DFT results

r²SCAN+rVV10 with HSE06 band edges run on R-3m Ba3V2O8(0001) on R-3m Ba3P2O8(0001) finished: valence offset (film less substrate) = 0.0303 eV, conduction offset (film less substrate) = -1.69 eV